Computed values

According to rSCAN, ZnIrCrTi (F-43m) has a D(E) averaged from about 0.2 eV below to about 0.2 eV above E$_{F}$ of 0.089 states/eV per atom, a spin polarisation in the vicinity of the Fermi level of 39.32 % and a maximum atom-resolved spin moment of 2.950 Bohr magnetons.

At the WC level, Cu$_{3}$CrLa$_{2}$P$_{4}$ (P-4m2) shows a D(E) averaged from about 0.2 eV below to about 0.2 eV above E$_{F}$ of 0.466 states/eV per atom, a spin polarisation in the vicinity of the Fermi level of -6.43 % and a maximum atom-resolved spin moment of 2.886 Bohr magnetons.

According to r2SCAN meta-GGA, VScCa$_{2}$O$_{6}$ (P4/mmm) has a D(E) averaged from about 0.2 eV below to about 0.2 eV above E$_{F}$ of 0.085 states/eV per atom.

According to HISS, In$_{5}$SiS$_{4}$ (I4/m) (using the Sc$_{5}$SiS$_{4}$ cell parameters) has a D(E) averaged from about 0.2 eV below to about 0.2 eV above E$_{F}$ of 0.180 states/eV per atom.

At the WC level, YIrAl6 (P4/mmm) shows a D(E) averaged from about 0.2 eV below to about 0.2 eV above E$_{F}$ of 0.352 states/eV per atom.

At the DFT-LDA level, Ta2Ir (I4/mmm) (-2% uniaxial strain along [001]) shows a D(E) averaged from about 0.2 eV below to about 0.2 eV above E$_{F}$ of 1.043 states/eV per atom and an average v$_{F}$ of 3.284 10⁵ m/s.

At the HSE06 hybrid DFT level, Ca2PtCuAl4 (Amm2) shows a D(E) averaged from about 0.2 eV below to about 0.2 eV above E$_{F}$ of 0.342 states/eV per atom.

According to OFR2, CoAg6 (R-3m) has a D(E) averaged from about 0.2 eV below to about 0.2 eV above E$_{F}$ of 0.774 states/eV per atom, a spin polarisation in the vicinity of the Fermi level of -62.72 % and a maximum atom-resolved spin moment of 1.815 Bohr magnetons.

At the r2SCAN meta-GGA level, Ca2Pt2Pd2P3 (I-4m2) shows a D(E) averaged from about 0.2 eV below to about 0.2 eV above E$_{F}$ of 0.374 states/eV per atom.

At the OFR2 level, BiIn$_{4}$Te$_{3}$ (I4/mmm) shows a D(E) averaged from about 0.2 eV below to about 0.2 eV above E$_{F}$ of 0.379 states/eV per atom.

At the DFT (PBEsol) level, ScTi2In3 (Cmmm) shows a D(E) averaged from about 0.2 eV below to about 0.2 eV above E$_{F}$ of 1.007 states/eV per atom.

According to vdW-DF-cx, Ir$_{2}$PtCoSi$_{5}$ (P3m1) has a D(E) averaged from about 0.2 eV below to about 0.2 eV above E$_{F}$ of 0.446 states/eV per atom.

At the MGGAC level, VS (Pnma) ((010) plane strained biaxially by -1.6%) shows a D(E) averaged from about 0.2 eV below to about 0.2 eV above E$_{F}$ of 0.839 states/eV per atom.

According to DFT-LDA, Al$_{4}$CuIr$_{2}$ (R-3m) has a D(E) averaged from about 0.2 eV below to about 0.2 eV above E$_{F}$ of 0.269 states/eV per atom.

At the DFT (PBEsol) level, WTaC$_{2}$ (Imm2) shows a D(E) averaged from about 0.2 eV below to about 0.2 eV above E$_{F}$ of 0.616 states/eV per atom, a G$_{VRH}$ of 212.0 GPa, a Young's modulus E in the Hill approximation of 530.4 GPa, a Poisson's ratio (Voigt–Reuss–Hill average) of 0.251, an isotropic aggregate V$_{P}$ of 6.523 km s⁻¹ and a polycrystalline transverse sound velocity of 3.761 km s⁻¹.

According to HSE06 hybrid DFT, BeCo2Si (P4/mmm) has a D(E) averaged from about 0.2 eV below to about 0.2 eV above E$_{F}$ of 0.221 states/eV per atom, an average v$_{F}$ of 2.881 10⁵ m/s, a G$_{VRH}$ of 155.1 GPa, a Young's modulus E in the Hill approximation of 385.0 GPa, an elastic modulus C$_{11}$ of 429.1 GPa and an elastic modulus C$_{12}$ of 182.3 GPa.

According to DFT (PBEsol), Sc2SiSe (R-3m) (+3% uniaxial strain along [11-20], other dimensions held) has a D(E) averaged from about 0.2 eV below to about 0.2 eV above E$_{F}$ of 0.263 states/eV per atom, an average v$_{F}$ of 4.830 10⁵ m/s, an energy difference ΔE with respect to the unstrained lattice of 6.624 meV atom⁻¹ and a σ (uniaxial, tension positive) of 3.657 GPa.

According to DFT-LDA, CoGe$_{2}$ (P4$_{2}$/mnm) has a D(E) averaged from about 0.2 eV below to about 0.2 eV above E$_{F}$ of 0.485 states/eV per atom.

According to r2SCAN meta-GGA, CoRuHf3Si4 (Cm) has a D(E) averaged from about 0.2 eV below to about 0.2 eV above E$_{F}$ of 0.503 states/eV per atom.

According to HISS, GeSe (P6$_{3}$/mmc) ((10-10) plane strained biaxially by -1.2%) has a D(E) averaged from about 0.2 eV below to about 0.2 eV above E$_{F}$ of 0.025 states/eV per atom, an energy difference ΔE with respect to the unstrained lattice of 2.331 meV atom⁻¹ and an average in-plane normal stress (+ tensile, − compressive) of -1.419 GPa.

According to MS-B86bl, Pd$_{7}$Mo (P-6m2) has a D(E) averaged from about 0.2 eV below to about 0.2 eV above E$_{F}$ of 0.876 states/eV per atom.

At the rVV10 level, CmPt$_{2}$ (Fd-3m) (+1% [111] uniaxial strain, lateral dimensions fixed) shows a D(E) averaged from about 0.2 eV below to about 0.2 eV above E$_{F}$ of 0.485 states/eV per atom, a spin polarisation in the vicinity of the Fermi level of 0.31 % and a maximum atom-resolved spin moment of 6.719 Bohr magnetons.

At the r2SCAN+rVV10 level, PtSnTiSe$_{6}$ (P3m1) (+2% [1-100] uniaxial strain, lateral dimensions fixed) shows a D(E) averaged from about 0.2 eV below to about 0.2 eV above E$_{F}$ of 0.154 states/eV per atom.

According to r2SCAN+rVV10, Ni$_{5}$CoSi$_{3}$ (Amm2) has a D(E) averaged from about 0.2 eV below to about 0.2 eV above E$_{F}$ of 0.420 states/eV per atom.